Computed values

Task: estimate the r2SCAN+rVV10 result for Mg<sub>3</sub>Te<sub>2</sub>Se [No. 36] (temperature: 300).
Answer: lattice thermal conductivity in its best direction at 300 K by the Boltzmann equation in r2SCAN 8.78 W/(m K), mean lattice thermal conductivity with one isotope of each element at 300 K by the Boltzmann equation in r2SCAN 7.97 W/(m K), share of the heat-carrying phonons' scattering that is by four-phonon collisions at 300 K by the Boltzmann equation in r2SCAN 15.5 %, free path beyond which half of the heat is carried at 300 K by the Boltzmann equation in r2SCAN 99.1 nm, lattice thermal conductivity along a at 300 K by the Boltzmann equation in r2SCAN 6.97 W/(m K) and lattice thermal conductivity along b at 300 K by the Boltzmann equation in r2SCAN 7.27 W/(m K)

Task: estimate the r2SCAN+rVV10 result for HgSn<sub>3</sub>SbAs [No. 11].
Answer: volume 26.4 Å³ per atom

Q: What does evGW0 from r2SCAN give for chalcopyrite ZnGeP2 [I-42d]?
A: The least direct gap by evGW0 is 2.17 eV.
Measurements on ZnGeP2 (I-42d) find a smallest direct gap of 2.34 eV (chalcopyrite, 298 K, at Gamma).

Q: What does DFT-r2SCAN give for PrSmTe3 [Pnma]?
A: The bulk modulus is 54 GPa.

Task: estimate the DFT-HSE06 result for Ta<sub>2</sub>O<sub>5</sub> [No. 5].
Answer: calculated band gap 3.80 eV
Experimentally, Ta2O5 (phase not stated) has a band gap of 4.1 eV (approximate value).

Task: estimate the DFT-r2SCAN result for FePS [No. 14].
Answer: net magnetic moment 0.00 μB per atom

Q: What does DFT-r2SCAN give for Sc<sub>2</sub>TiN<sub>3</sub> [No. 164]?
A: The bulk modulus is 240 GPa.

Task: estimate the AMSET without the carriers' screening of phonons (r2SCAN's bands fitted to HSE06's, with spin-orbit coupling) result for Zn<sub>2</sub>GeS<sub>4</sub> [No. 82] (temperature: 300, bands: hse06, carriers: electrons, doping: 19).
Answer: mobility of electrons at 300 K by AMSET 169 cm²/(V s), mobility of electrons at 300 K by AMSET along the second-best axis 173 cm²/(V s), share of polar phonons in the pure crystal's scattering of electrons at 300 K 96 %, rate at which polar phonons scatter electrons in the pure crystal at 300 K 36.8 per ps, mobility with 10¹⁹ electrons per cm³ at 300 K by AMSET 80 cm²/(V s) and conductivity with 10¹⁹ electrons per cm³ at 300 K by AMSET 128 S/cm